When a Si atom (in C2H8NSi; bonded to 2 H and N, and to O of the surface) of the adsorbed product of the step O-SiH(NMe2)2* → O-SiH2(NMe2)* + MeN=CH2 (earlier: SiH(NMe2)3 binds at O-H and loses NMe2 as HNMe2) on amorphous SiO2 with a surface OH density of 4.1 nm⁻² (adsorption density 0.69 nm⁻²) is calculated with PBEsol ΔSCF on r²SCAN+rVV10 geometries (remark: not checked against measurements; one small patch, and a learned potential made the glass; the surface is metastable, as it has a lower form; the product may have lower forms), the core-level Si 2p3/2 binding-energy shift (relative to Si bonded to H and 3 N in gaseous SiH(NMe2)3) is 1.42 eV. We ran PBEsol ΔSCF on r²SCAN+rVV10 geometries on a Si atom (bonded to 4 I, and to O of the surface) of intact adsorbed SiI4 on amorphous Al2O3 with a surface OH density of 7.2 nm⁻² (adsorption density 0.90 nm⁻²) (remark: not checked against measurements; one small patch, and a learned potential made the glass; the surface is metastable, as it has a lower form; at best metastable, as a reacted form is lower) and found that its Si 2p3/2 CLS relative to Si coordinated to 4 I in an isolated SiI4 molecule is -1.75 eV.